Calculated properties

Calculations on the reaction Ru(chd)(CO)3* → Ru(chd)(CO)2* + CO* on Al-terminated RuAl(100) precovered with 1.2 chd per nm² (1.61 nm² cell, chd: 1,3-cyclohexadiene) with harmonic transition-state theory on RPBE//rev-vdW-DF2 (remark: the saddle has no imaginary mode on a rigid slab; DFT didn't follow the whole path; may be too fast, as any rise to the separated fragments isn't counted; the reactant is unbound in this method, so this means little) yield a log10 of the forward rate constant in s⁻¹ (200 °C) of -0.5, a log10 of the forward rate constant in s⁻¹ (300 °C) of 1.7 and a log10 of the forward rate constant in s⁻¹ (400 °C) of 3.3. With LAK on r²SCAN geometries, we obtain for an H atom (of a hydroxyl; nearest O at 0.973 and 2.35 Å; its O has Zn at 1.99 Å (which has 4 O), In at 2.24 Å (4 O), In at 2.44 Å (6 O)) at interstitial H (charge -1; as a hydroxyl; nearest metals Zn at 2.4 Å, In at 2.7 Å, In at 2.8 Å, In at 2.8 Å and Ga at 3.4 Å) in amorphous mixed oxide of indium, gallium and zinc in the atomic proportions 4:2:3 (remark: such values missed their lab check, which had only other elements; a learned potential made the glass; it may ionize in a larger cell; metals trap two of the electrons, and in HSE06 such forms are almost never as stable as charge +1; includes a lasting rearrangement of the glass) a quadrupole coupling C_Q of ²H of 0.280 MHz and a field-gradient asymmetry η of 0.03. Calculations on the reaction Ni(tmeda)(C2H5)Cl* → Ni(tmeda)Cl* + C2H5* on Ni(111) (tmeda: tetramethylethylenediamine) with optB88-vdW//rev-vdW-DF2 (remark: this method puts whole depositions too far uphill) yield a reaction energy (each species adsorbed separately) of -0.69 eV. Calculations on a missing O atom near the SiO2-on-4H-SiC interface on the polar faces (model 3) (0.6 Å into the amorphous SiO2 from interface 2, the C face, (000-1), of 4H-SiC against SiO2, total charge +1, reaction: among the atoms of Si-H-C, a step that breaks C-H and Si-H and forms C-Si and O-H) with HISS + transition-state theory with a kT/h prefactor (remark: one path at one site in one model; a more direct path may be much lower; the reactants have a lower arrangement; not checked against measurements) yield a log10 of the zero-point-corrected forward rate per second (at 125 °C) of 4.7 and a log10 of the zero-point-corrected forward rate per second (at 400 °C) of 8.3. Calculations on the K_i defect in ordered AlSb0.5As0.5 (No. 115) (ordered alloy) with r²SCAN+rVV10 with HSE06 band edges (remark: a lower state may be missing) yield a highest stable charge of 1 e and a lowest stable charge of 0.00 e. With harmonic transition-state theory on optB88-vdW//rev-vdW-DF2, we obtain for the fragmentation of adsorbed WOCl4 into adsorbed WCl4 and one oxygen adatom on the Si-terminated (112) face of tetragonal WSi2 with silicon predeposited at an areal density of 14.5 atoms/nm² (simulation cell of 1.24 nm² in the surface plane) (remark: the same calculation in rev-vdW-DF2 missed its lab check on clean surfaces' barriers; the surface itself rearranges; the layer rearranges into a lower form than its reference; the barrier may be too high, as the path starts above the reactants' lowest state; the saddle has no imaginary mode on a rigid slab; the search may have missed a lower arrangement of the layer; further bonds break past the saddle) a log10 of the forward rate constant in s⁻¹ (200 °C) of 6.8, a log10 of the forward rate constant in s⁻¹ (300 °C) of 7.9 and a log10 of the forward rate constant in s⁻¹ (400 °C) of 8.7. With HSE06 (partly with r²SCAN force constants) + T-matrix and Boltzmann transport, we obtain for the Ni_i defect in 4H-SiC (No. 186) (4H structure, +1 charge state, spin moment 1 μB, carrier scattering excluded, n_def = 1×10²⁰ cm⁻³, isotropic average) (remark: the same calculation in r2SCAN missed its lab check on dopants that give free carriers; the defect's scattering is probably a little low; leaves out scattering by the defect's spin or reorientation; rough, as its electronic state depends on the k-points) a lattice thermal conductivity at 200 K of 281 W/(m K), a lattice thermal conductivity at 400 K of 130 W/(m K) and a lattice thermal conductivity at 600 K of 91.0 W/(m K). Calculations on the reaction SiH4* + F* → SiH3* + HF* on Si-terminated PtSi(011) (axes b < a < c) precovered with 5.1 F per nm² (simulation cell of 1.58 nm² in the surface plane) with harmonic transition-state theory on rev-vdW-DF2 (remark: this method missed its lab check on clean surfaces' barriers; it may split as it lands; the surface itself rearranges; the barrier may be too high, as the path starts above the reactants' lowest state) yield a log10 of the forward rate constant in s⁻¹ (200 °C, per site at unit coverages) of -8.0, a log10 of the forward rate constant in s⁻¹ (300 °C, per site at unit coverages) of -4.5 and a log10 of the forward rate constant in s⁻¹ (400 °C, per site at unit coverages) of -2.1. Calculations on the band of the Hf-N stretch of NH2 bonded to Hf (one mode per cell) at the reacting site after the step N-Hf(NH2)(NMe2)2* + NH3 → N-Hf(NH2)2(NMe2)* + HNMe2 (earlier: Hf(NMe2)4 binds at N-H and loses NMe2 as HNMe2, then NH3 replaces the grafted group's NMe2 with NH2, releasing HNMe2) on β-Si3N4(0001) with 6.0 NH2 and 6.0 NH per nm² (1.5 nm² cell) with r²SCAN+rVV10 (remark: the product may have lower forms) yield a mean length of the stretching bonds of 2.106 Å and a Cartesian force constant between the bond's two atoms (along the bond) of 12.9 eV/Å². Calculations on tetragonal (P42/nmc) Hf0.25Zr0.75O2 with Ge on 3.12% of the cation sites (stress-free, one quasi-random Zr24Hf7GeO64 cell) with DFT (r2SCAN) (remark: the same calculation in r2SCAN+rVV10 missed its lab check) yield an energy relative to the polar Pca21 phase of 13.6 meV per formula unit. With LAK on r²SCAN geometries, we obtain for germanium-doped InSb (F-43m) with a dopant concentration of 9.0×10²⁰ atoms/cm³ (6.25% of the antimony replaced) (neutral dopant repeated periodically, cell clamped at the dopant-free r2SCAN+rVV10 lattice, SO coupling ignored) (remark: not checked against measurements) a Fermi level below the valence band edge of 0.296 eV and a Fermi level below the conduction band edge of 0.579 eV. Calculations on Ge3N4 (P63/m) (β-Si3N4-type structure, in shear on (0001) along [-12-10], other stresses relaxed) with DFT (r2SCAN) yield a volume change (at 1.4% shear strain) of 0.0 %, a volume change (at 3.5% shear strain) of 0.0 %, a volume change (at 7% shear strain) of -0.2 %, a volume change (at 10.5% shear strain) of -0.4 %, a volume change (at 14% shear strain) of -0.7 % and a volume change (at 17.5% shear strain) of -1.2 %. With a mean-field microkinetic model on rev-vdW-DF2 (worse than guessing on published processes), we obtain for CoAl-on-CoAl(110) thermal ALD (Al/Co-terminated surface) with Co(tmeda)Cl2, Al(CH3)3 and H2 dosed in that order (doses: 10 Pa for 2 s then 100 Pa for 10 s then 100 Pa for 10 s, with 5 s purges, tmeda: tetramethylethylenediamine) (remark: this model missed its lab check; the model has no sink for the precursor's carbon, so any that stays limits growth; growth, off the film's composition; the amount may depend on the film's assumed reach; the co-reactant alone keeps depositing its own metal) a net Al growth per cycle (400 °C) of 18 atoms/nm² and a net Co growth per cycle (400 °C) of 2.4 atoms/nm². Calculations on Be on Ga's site next to Mn on Ga's site in wurtzite GaN (P63mc) (charge +1, Cs symmetry, local vibrational mode: the highest of 3 found about its light atoms, in a phonon gap) with HSE06 at r²SCAN's lattice (remark: its lab check passed, but had no case like this) yield a harmonic wavenumber of 470 cm-1. Calculations on an ordered monolayer of the thiol C8H18S (R-SH → RS* + ½ H2, R = octyl) on bare CoSi2(111), ending in a Si-Co-Si trilayer (coverage 4.1 molecules nm⁻², 2 per surface cell) with r²SCAN+rVV10 on rev-vdW-DF2 geometries (remark: not checked against measurements) yield a reaction energy per molecule (from the uncoated surface and the gas, negative if favourable) of -2.04 eV and a work function of the uncoated surface of 5.34 eV. Calculations on the (Sc_Hf–W_Hf) defect complex in monoclinic HfO2 (No. 14) (charge +2, spin 1/2, about C1 symmetry, nucleus: O with 3 Hf at 2.04 to 2.18 Å, 2.74 Å from the atom with the most spin) with DD-PBE0 on HSE06 geometries (remark: the sign means little, as η is near 1) yield a quadrupole coupling eQVzz/h of ¹⁷O of -1.43 MHz.